Simulation summary

Calculations on HfTaTe4 (P2/m) with rev-vdW-DF2 yield a near-Fermi-level density of states (DOS, window half-width ≈ 0.4 eV) of 0.507 states/eV per atom.
Calculations on ordered InP0.5Sb0.5 (R3m) with PET-OMAD-S (machine-learned potential) (remark: without LO-TO splitting) yield a highest phonon wavenumber at q = 0 (without LO–TO splitting) of 292 cm⁻¹.
Calculations on the Fe_V defect in Ta2VB6 (R-3m) (1 in every 4 substituted) with r2SCAN (remark: doubtful) yield a spin polarization P close to the Fermi level of 11.05 % and a net μ_spin per cell of 7.244 μ_B.
Calculations on Mg2SiGeO6 (Cm) with HSE06@PBE yield a computed band gap of 4.96 eV.